MoFCl3 + F channel of gas-phase MoF2Cl3 dissociation by PBE0-D3(BJ)//ωB97X-D3(BJ) (remark: not checked against measurements) => ΔE_diss(0 K) 3.43 eV
a-In–Ga–Zn–O with cation ratio In:Ga:Zn = 1:4:1, O atom (neighbours Ga at 1.83 Å (which has 4 O), Ga at 1.89 Å (5 O), Zn at 2.16 Å (4 O); 2.3 Å from the defect) at an O vacancy holding two H (charge 0; as two H on metals; the missing O was bonded to 3 Ga; nearest metals Ga at 1.8 Å, Ga at 2.0 Å, Ga at 2.4 Å, Ga at 2.8 Å and Zn at 3.2 Å) by LAK on r2SCAN geometries (remark: such values missed their lab check; a learned potential made the glass) => nuclear quadrupole coupling constant C_Q of ¹⁷O 4.61 MHz, η_Q 0.24